Computed values

Within r2SCAN meta-GGA, Be solute in Al (aluminium) in Fm-3m, cubic (remark: this method missed its lab check on differences between solutes) is found to have an equilibrium E<sub>a</sub> for diffusion via vacancies, from the ground-state site of 1.33 eV.